When a technetium atom occupying a silicon lattice site (Tc_Si) in 4H-SiC (4H polytype, charge +1, spin 1, on the quasi-cubic site of Si, about C3v symmetry, nucleus: C with 4 Si at 1.88 to 1.89 Å, 4.81 Å from the atom with the most spin, mean of 3 alike) is calculated with PBEsol on HSE06 geometries, the A_iso(¹³C) is 1.38 MHz, the dipolar ¹³C hyperfine coupling constant T (A∥ = a_iso + 2T) is 0.46 MHz and the atomic spin population (Voronoi partitioning) is 0.006 electrons. We ran DD-PBE0 on HSE06 geometries on a vacancy–tin defect pair (V_C–Sn_C) in cubic diamond (C) (charge -1, spin 1/2, about C2h symmetry, nucleus: C with 3 C at 1.51 Å and 1 Sn at 2.08 Å, 2.84 Å from the atom with the most spin, mean of 2 alike) and found that its A_iso(¹³C) is -8.96 MHz, its dipolar ¹³C hyperfine coupling constant T (A∥ = a_iso + 2T) is -0.88 MHz and its atomic spin population (Voronoi partitioning) is -0.008 electrons. We ran HSE06 on a nitrogen–carbon defect pair (N_Ge–C_Ge) in alpha-Ge (at the measured lattice, charge 0, spin 1/2, about C3v symmetry, nucleus: C with 3 Ge at 1.99 Å, part of the defect and with the most spin) and found that its A_iso(¹³C) is 101 MHz, its dipolar ¹³C hyperfine coupling constant T (A∥ = a_iso + 2T) is 56.3 MHz, its atomic spin population (Voronoi partitioning) is 0.659 electrons, its local s-channel spin population (PAW-sphere projection) is 0.025 electrons and its l = 1 component of the spin population in the atom's PAW sphere is 0.325 electrons.